| Crystal | Symmetry | Case | Method | Remark | Result |
|---|---|---|---|---|---|
| barium zinc tungstate (Ba2ZnWO6) | Fm-3m, #225 | free carriers (electrons) | r²SCAN+SOC | - | Seebeck coefficient at 900 K (doping 1e+18 per cm³) -791 μV/K; Seebeck coefficient at 900 K (doping 1e+19 per cm³) -593 μV/K; Seebeck coefficient at 900 K (doping 1e+20 per cm³) -395 μV/K; Seebeck coefficient at 900 K (doping 1e+21 per cm³) -199 μV/K |
| Na3Rh(NO2)6 | R-3m | electrons | HSE06+SOC | The electrons are so heavy that they may hop rather than move in bands, which the calculation assumes | Seebeck coefficient at 900 K (doping 1e+18 per cm³) -855 μV/K; Seebeck coefficient at 900 K (doping 1e+19 per cm³) -656 μV/K; Seebeck coefficient at 900 K (doping 1e+20 per cm³) -458 μV/K; Seebeck coefficient at 900 K (doping 1e+21 per cm³) -258 μV/K |
| Mg2ScO2(BO3) | Pbam, #55 | free carriers (electrons) | r²SCAN+SOC | - | Seebeck coefficient at 900 K (doping 1e+18 per cm³) -795 μV/K; Seebeck coefficient at 900 K (doping 1e+19 per cm³) -596 μV/K; Seebeck coefficient at 900 K (doping 1e+20 per cm³) -399 μV/K; Seebeck coefficient at 900 K (doping 1e+21 per cm³) -209 μV/K |
| ordered Mg0.2Cd0.8Te | I-4m2, #119 | free carriers (electrons) | HSE06+SOC | - | Seebeck coefficient at 900 K (doping 1e+18 per cm³) -372 μV/K; Seebeck coefficient at 900 K (doping 1e+19 per cm³) -187 μV/K; Seebeck coefficient at 900 K (doping 1e+20 per cm³) -60 μV/K |
| pyrochlore Nd2Pt2O7 | - | hole carriers | HSE06 | - | Seebeck coefficient at 900 K (doping 1e+18 per cm³) 804 μV/K; Seebeck coefficient at 900 K (doping 1e+19 per cm³) 606 μV/K; Seebeck coefficient at 900 K (doping 1e+20 per cm³) 408 μV/K; Seebeck coefficient at 900 K (doping 1e+21 per cm³) 210 μV/K |
| Cu3NbTe3Se | R3m, #160 | hole carriers | r²SCAN+SOC | The undoped crystal's own electrons and holes change the coefficient by 10 μV/K or more up to 10¹⁸ per cm³ at 900 K, and the second set's often at heavier doping and lower temperature too. Those values hang on the gap, and on giving electrons and holes the same relaxation time. r2SCAN usually makes a gap too narrow. HSE06 gives these bands a gap of 1.40 eV | Seebeck coefficient at 900 K (doping 1e+18 per cm³) 527 μV/K; Seebeck coefficient at 900 K (doping 1e+19 per cm³) 399 μV/K; Seebeck coefficient at 900 K (doping 1e+20 per cm³) 229 μV/K; Seebeck coefficient at 900 K (doping 1e+21 per cm³) 124 μV/K |
| Ba3Mo2O9 | R-3c, #167 | hole carriers | r²SCAN+SOC | The holes are so heavy that they may hop rather than move in bands, which the calculation assumes | Seebeck coefficient at 900 K (doping 1e+18 per cm³) 804 μV/K; Seebeck coefficient at 900 K (doping 1e+19 per cm³) 606 μV/K; Seebeck coefficient at 900 K (doping 1e+20 per cm³) 408 μV/K; Seebeck coefficient at 900 K (doping 1e+21 per cm³) 211 μV/K |
| langasite-type La3Ga5SnO14 | - | free carriers (electrons) | HSE06+SOC | - | Seebeck coefficient at 900 K (doping 1e+18 per cm³) -522 μV/K; Seebeck coefficient at 900 K (doping 1e+19 per cm³) -326 μV/K; Seebeck coefficient at 900 K (doping 1e+20 per cm³) -146 μV/K |